Simulation summary

We ran r2SCAN on La₃Ir₂Au [R3̄c] and found that its ρ_calc is 10.41 g/cm3, its decomposition energy ΔEd (compound minus competing phases) is 16 meV atom⁻¹, its cohesive energy (E_coh) is 5.74 eV per atom and its density of states at the Fermi level is 0.52 per eV per atom.

When CeEu₂AuO₆ [P1̄] is calculated with r2SCAN, the computed band-gap energy is 0.00 eV.

When Rb₅Co₂F₁₂ [P4/m] is calculated with r²SCAN+U, the computed band-gap energy is 0.63 eV.

We ran vdW-DF3-opt2 on LaOI [P4/nmm] and found that its formation energy is -2.93 eV per atom.

When LuFeO₃ [R3c] is calculated with r2SCAN, the formation energy is -2.74 eV per atom.

We ran r2SCAN on C15 TiCo₂ and found that its maximum local moment m_max is 1.54 μ_B, its magnetization is 0.64 T and its spin polarization ratio at the Fermi energy (absolute value) is 18 %.

When ordered Sr₀.₅Ca₀.₅S [P4/mmm] is calculated with HSE06 with spin-orbit coupling, the computed band-gap energy is 3.37 eV.

We ran r2SCAN on zinc-blende gallium(III) antimonide and found that its cell volume per atom is 28.8 A^3/atom.

We ran r²SCAN+rVV10 on Tl₂HgO₂ [C2/m] and found that its ρ_calc is 10.22 g/cm3, its decomposition energy ΔEd (compound minus competing phases) is 36 meV atom⁻¹ and its cohesive energy (E_coh) is 2.83 eV per atom.

We ran r²SCAN+D4 on xenon(VI) oxide [Pnma] and found that its formation energy is 1.03 eV per atom. Experiment gives XeO3 (solid, P212121) a formation enthalpy of 402 kJ/mol (298 K).

We ran r²SCAN+U on Ca4Mn3PtO12 [P21/c] and found that its cell volume per atom is 10.7 A^3/atom.

When Tl₆VI₈ [Fm3̄m] is calculated with r²SCAN+U+rVV10, the formation energy is -0.68 eV per atom.

When Mg₄Ni₂PtO₈ [I4/mmm] is calculated with r2SCAN, the maximum local moment m_max is 1.58 μ_B, the magnetization is 0.00 T and the energy gain of the FM state over the most stable alternative spin configuration is -177 meV per magnetic atom.

We ran r²SCAN+rVV10 on Nb₅Se₂ [I4/mmm] and found that its cell volume per atom is 18.9 A^3/atom.

We ran r2SCAN on CsK₂Cu₃Sb₂ [R3̄m] and found that its cell volume per atom is 30.0 A^3/atom.

We ran r²SCAN+rVV10 on IrOF₄ [I4/m] and found that its net magnetization is 0.00 μB per atom.

When RbSi₃BO₈ [C2] is calculated with the learned potential PET-MAD, at its own relaxed structure and not DFT's, the MLIP-relaxed volume is 13.90 A^3/atom, the MLFF-predicted E_form after MLFF relaxation is -2.850 eV per atom and the ΔE_MLIP vs. competing phases (all phases MLIP-relaxed) is 40 meV atom⁻¹.

We ran PBE on Ta₂VCo₃ [R3̄m] and found that its cell volume per atom is 13.2 A^3/atom.

We ran r2SCAN on V₄O₃ [P4/nmm] and found that its cell volume per atom is 10.3 A^3/atom.

We ran r2SCAN on distrontium titanate [P2₁/m] and found that its ρ_calc is 4.11 g/cm3 and its cohesive energy (E_coh) is 6.08 eV per atom. In the lab, Sr2TiO4 (I4/mmm) shows a density of 4.7 g/cm³.

We ran r2SCAN on Zr4CuP5 [P-3m1] and found that its formation energy is -1.22 eV per atom.

We ran r2SCAN on LiMn₂Al [Fm3̄m] and found that its maximum local moment m_max is 3.92 μ_B, its magnetization is 0.00 T, its spin polarization ratio at the Fermi energy (absolute value) is 0.0 % and its energy gain of the FM state over the most stable alternative spin configuration is -121.7 meV per magnetic atom.

We ran r²SCAN+rVV10 on SrPdF₆ [R3̄] and found that its ρ_calc is 4.40 g/cm3, its decomposition energy ΔEd (compound minus competing phases) is 58 meV atom⁻¹ and its cohesive energy (E_coh) is 4.03 eV per atom.

When SrCoO₂ [Pnma] is calculated with r²SCAN+U, the cell volume per atom is 13.7 A^3/atom.